compound  symmetry  functional  shear modulus G [GPa]  elastic modulus (E) [GPa]
CsIrPtSi2  I-4m2  r2SCAN meta-GGA  32  80
ErPt2Ga  P63/mmc  r2SCAN meta-GGA  48  129
Cr2Ge3O12  P21/c  r2SCAN+rVV10  51  132
CaTbGe3  P21/m  r2SCAN meta-GGA  32  82
orthorhombic copper germanium selenide  -  r2SCAN meta-GGA  29  76
InAsO4  Pnma  r2SCAN+rVV10  45  115
Mo2TcGe3Si3  P212121  r2SCAN meta-GGA  125  308
Sc3Co2Al  Fd-3m  r2SCAN meta-GGA  28  74
silver(I) molybdate  Cmcm  r2SCAN+rVV10  10  28
LuHf2Pt3Sn2Bi  P-4m2  r2SCAN meta-GGA  63  164
Sc15VRu8OsPt7  R3m  r2SCAN meta-GGA  71  186
tetragonal zirconium dihydride  -  r2SCAN meta-GGA  27  75
CdBeSe2  Cc  r2SCAN+rVV10  29  76
LiRuTeO6  P-31c  r2SCAN meta-GGA  35  92
Y4Si3  I-43d  r2SCAN meta-GGA  47  117
Y6Ni23  P3m1  r2SCAN meta-GGA  59  155
Pt12AlSn8Sb3Te12  P1  r2SCAN+rVV10  57  146
Ni8Co3Mn3O16  C2/m  r2SCAN+U  87  225
NiCrO4  R-3  r2SCAN+U+rVV10  37  90
LiAl5Sb5I  Pmn21  r2SCAN+rVV10  23  58
TaTeSe  P-3m1  r2SCAN+rVV10  23  58
TiRhGe  Pnma  r2SCAN meta-GGA  76  200
Zr2RuSb2  Pn-3m  r2SCAN meta-GGA  39  106
Ca4BiO6  R3  r2SCAN+rVV10  17  46